At the HSE06 hybrid DFT level, the (101) Ba2Cu2CoO2S2 surface [I4/mmm] (outermost layer S, subsurface Cu, from the bulk band edges) shows an IP of 4.1 eV.
According to r2SCAN+U, the (100) surface of UV3O10 [P-1] (ending in 2 O over O, from the bulk band edges) has an IP of 6.3 eV.
According to r2SCAN meta-GGA, a dilute solid solution of iron in CsCl-type ruthenium aluminide (remark: it replaces Al; with a chemical potential of -1.42 eV for the replaced atom) has an enthalpy of solution from the pure element of -0.11 eV.
At the r2SCAN+rVV10 with HSE06 band edges level, a Sr(Th) center in Rb2SrThS4 [P2/m] (in the growth that favours it most) (remark: further charges may be stable) shows a defect formation energy with E_F halfway between the VBM and CBM of 0.31 eV.
At the HSE06 hybrid DFT level, the (11-20) SnGe7Te8 surface [R3m] (outermost layer Ge4Te4, subsurface SnGe3Te4, from the bulk band edges) shows an IP of 4.6 eV.
According to r2SCAN meta-GGA, the (112) La2Ni4GaSb3 surface [P-4m2] (outermost layer NiSb, subsurface La2Ni2GaSb) has a work function of 3.9 eV.
At the r2SCAN meta-GGA level, Be(Ga)–V(Ga) in beta-gallium oxide [C2/m] (remark: Be_Ga–v_Ga(0) can rearrange into a lower defect; Be_Ga–v_Ga can rearrange into a lower defect) shows an ε(2−/0) − E_v of 0.64 eV.
According to r2SCAN with HSE06 band edges, a Hf(Lu) center in Lu2ZrO5 [Cmcm] has a 300 K emission peak width (FWHM) for capture of a VBM hole by the 0 charge state of 0.67 eV.
According to r2SCAN with HSE06 band edges, cadmium arsenate (Cd3(AsO4)2) [P2_1/c] has a p-type pinning energy E_pin(p) − E_VBM of 1.80 eV and an n-type doping limit below the CBM of -0.43 eV.
At the r2SCAN+rVV10 with HSE06 band edges level, a Cu(i) center in O'-form phosphorus pentoxide (in the growth that favours it most) (remark: further charges may be stable) shows a defect formation energy with E_F halfway between the VBM and CBM of 1.79 eV.
At the r2SCAN meta-GGA level, the (10-12) In2BP3O12 surface [P6_3/m] (outermost layer O (out of InO), subsurface a half-occupied layer of O, a half-occupied layer of O, a half-occupied layer of O, a half-occupied layer of O, P, P, In (out of InO) and 2 O) shows a surface formation energy of 1.0 J m⁻².
At the r2SCAN+rVV10 with HSE06 band edges level, a Sr(K) center in potassium hexaiodotellurate (K2TeI6) [P2_1/c] (in equilibrium with the phases into which the crystal would decompose) (remark: further charges may be stable) shows an E_f(q = +1, E_F = E_VBM) of -0.71 eV, an E_f(q = 0, E_F = E_VBM) of 0.67 eV and an E_f(q = -1, E_F = E_VBM) of 2.97 eV.